Crystal & Symmetry & System & Theory & Remark & Substitution energy [eV] \\
\hline
HfTiAsP & #186 & Te_P defect, sublattice concentration 1/8 & DFT (r2SCAN) & - & 2.34 \\
Y2ScAlO6 & R-3 & Ca substituting for Sc, 1 in 4 & DFT (r2SCAN) & - & 5.13 \\
Sr3Sc4O9 & R3 & Ca substituting for Sc (site 2 of 4), 1 in 8 & SevenNet-l3i5 (machine-learned potential) & - & 3.21 \\
Sc4CuC2Sb & P-6m2 & Ga substituting for Sb, 1 in 4 & hybrid DFT (HSE06) & - & 0.24 \\
rock-salt magnesium selenide & - & Mn_Mg defect, sublattice concentration 1/27 & PET-OMat-S (machine-learned potential) & - & 1.73 \\
La2Fe2Al2C & #12 & Lu_La defect, sublattice concentration 1/8 & AM05 & doubtful: it includes the strain energy of another functional's geometry & -0.14 \\
Ti6Ru5Ir & Immm & Hf substituting for Ti (next to 2 Ir and 6 Ru), 1 in 12 & r2SCAN+rVV10 & doubtful: it includes the strain energy of another functional's geometry & 0.24 \\
CsHg2InSe4 & #23 & S_Se defect, sublattice concentration 1/16 & MACE-MPA-0 (machine-learned potential) & - & 0.06 \\
In3Au4Sb3Bi2 & #8 & Pb_Bi defect (next to 4 Au and 6 Sb), sublattice concentration 1/6 & DFT (PBEsol) & - & -0.08 \\
MgZn3S2Te2 & #6 & Se_S defect (next to 1 Mg and 3 Zn), sublattice concentration 1/8 & AM05 & doubtful: it includes the strain energy of another functional's geometry & 0.09 \\
ScNi2Cu4 & #139 & Lu_Sc defect, sublattice concentration 1/4 & PET-MAD-S 1.6 (machine-learned potential) & - & -0.11 \\
Mg3CuAl3Ge2 & P31m & Bi substituting for Ge, 1 in 6 & DFT (r2SCAN) & - & 1.04 \\
D03 Fe3Ga & - & Pb_Ga defect, sublattice concentration 1/8 & SevenNet-0 (machine-learned potential) & - & 2.94 \\
silicon ditelluride & #15 & In_Si defect, sublattice concentration 1/12 & r2SCAN+D3(BJ) & - & -0.09 \\
Li2SnGeS4 & #8 & Bi_Sn defect, sublattice concentration 1/4 & WC & doubtful: it includes the strain energy of another functional's geometry & 1.14 \\
Hf2Zr7 & #189 & Ti_Zr defect (11-fold site), sublattice concentration 1/21 & hybrid DFT (HSE06) & doubtful: it includes the strain energy of another functional's geometry & 0.11 \\
Mo2Sb3 & #12 & Bi_Sb defect (site 3 of 3), sublattice concentration 1/18 & hybrid DFT (HSE06) & doubtful: it includes the strain energy of another functional's geometry & 0.76 \\
dihafnium silicide & #140 & Ru_Hf defect, sublattice concentration 1/16 & DFT (r2SCAN) & - & 0.96 \\
Sc3P & #62 & Hf_Sc defect (3-fold site), sublattice concentration 1/24 & r2SCAN-L & doubtful: it includes the strain energy of another functional's geometry & 0.27 \\
LaYGeSe & #160 & P_Ge defect, sublattice concentration 1/7 & r2SCAN+SOC & doubtful: it includes the strain energy of another functional's geometry & -1.98 \\
C15 NbCo2 & - & Mg_Nb defect, sublattice concentration 1/8 & TM & doubtful: it includes the strain energy of another functional's geometry & 1.14 \\
monoclinic Nb6C5 & #12 & Na_Nb defect (site 1 of 2), sublattice concentration 1/18 & r2SCAN+SOC & doubtful: it includes the strain energy of another functional's geometry & 3.45 \\
MgBi4O8 & P1 & Sn substituting for Bi (site 3 of 4), 1 in 8 & optB86b-vdW & doubtful: it includes the strain energy of another functional's geometry & -1.82 \\
Ba2ZnAs2 & C2/c & Au substituting for Zn, 1 in 6 & SevenNet-0+D3(BJ) (machine-learned potential) & - & 0.50 \\